With PBEsol ΔSCF on r2SCAN+rVV10 geometries, we obtain for an N atom (in C4H12NO3Si; bonded to 2 C and Si) of the adsorbed product of the step O-SiH2(NEt2)* + O3 → O-SiH2(NEtCHMe-OOOH)* (earlier: SiH2(NEt2)2 binds at O-H and loses NEt2 as HNEt2) on hydroxylated α-cristobalite SiO2(101) (single silanols, 4.9 OH/nm²) (coverage 0.61 per nm²) (remark: its lab check passed, but had no case like this; the product may have lower forms) a binding energy Eb of the nitrogen 1s level with respect to the vacuum level of the surface without adsorbates (calibrated to one measured line) of 404.55 eV.
With r2SCAN on HSE06 geometries, we obtain for the C_O-Sr_Hf complex in monoclinic hafnium(IV) oxide (charge -1, spin 1/2, on the O site with 3 Hf at a mean 2.08 Å, about C1 symmetry, nucleus: Hf with 7 O at 2.04 to 2.23 Å, 3.11 Å from the atom with the most spin) a spin density integrated over the atom's Voronoi cell of 0.010 electrons.